{"formula": "(11-20)-oriented ordered CaSe0.5Te0.5 surface", "sg": "R3m", "case": "7.1 Å film", "xc": "DFT-PBEsol", "IP [eV]": 4.93}
{"formula": "(001)-oriented orthorhombic sodium borofluoride surface", "case": "10.3 Å film", "xc": "DFT-r2SCAN", "CBM depth below vacuum [eV]": 0.89}
{"formula": "ordered W0.5Mo0.5", "sg": "Imma", "xc": "DFT-r2SCAN", "mean atomic volume [Å^3/atom]": 15.8}
{"formula": "B2S2Te", "sg": "P-3m1", "case": "ultrathin sheet, 3 layers", "xc": "PBE+D3(BJ)", "remark": "doubtful: differences from other cells or methods may come from unequal k-meshes, smearings or other settings", "D(E) averaged from about 0.2 eV below to about 0.2 eV above EF [states/eV per atom]": 0.291}